{"formula": "hydrogen-covered silicon (110) surface", "case": "reaction SnCl4(g) + H* → SnCl3* + HCl(g) (exchange with a surface group; the two bonds swap partners) at a surface Si atom, 1.25 nm² surface cell", "xc": "transition-state theory on rev-vdW-DF2//r²SCAN+rVV10", "remark": "not checked against measurements", "lg(k/s⁻¹), adsorbed state → TS, at 800 °C": 5.4}
{"formula": "Si(001)-(2×1) with all other surface sites capped by Cl", "case": "reaction Cl* + H* → HCl(g) (recombinative desorption) at the two atoms of one dimer (Si-Cl and Ge-H), 2.36 nm² surface cell", "xc": "transition-state theory on RPBE//r²SCAN+rVV10", "remark": "r2SCAN+rVV10 missed its lab check on barriers; the products lie above the transition state", "log10 of k in 1/s for the activated step at a temperature of 400 °C": -0.7, "log10 of k in 1/s for the activated step at a temperature of 600 °C": 2.5, "log10 of k in 1/s for the activated step at a temperature of 800 °C": 4.6, "log10 of k in 1/s for the activated step at a temperature of 1000 °C": 6.0}
{"formula": "α-quartz SiO2(0001) with 9.7 geminal silanols per nm²", "case": "etch step (*O)2SiF(OH) + HF(g) + NH3(g) → (*O)2SiF2 + H2O(g) + NH3(g) (HF replacing OH, with NH3 as the proton's relay), 1.44 nm² cell", "xc": "transition-state theory on RPBE//r²SCAN+rVV10", "remark": "r2SCAN+rVV10 missed its lab check on barriers; a higher saddle may lie on the way; a lower adsorbed state, with the proton already passed, may exist; a proton is already shared or passed in the adsorbed state; the products lie above the transition state; the saddle covers only a later part of the step; the saddle may be that of another motion", "log₁₀[k(25 °C)/s⁻¹] for reaction from the adsorbed complex": 4.2, "log₁₀[k(250 °C)/s⁻¹] for reaction from the adsorbed complex": 8.5, "log₁₀[k(600 °C)/s⁻¹] for reaction from the adsorbed complex": 10.9}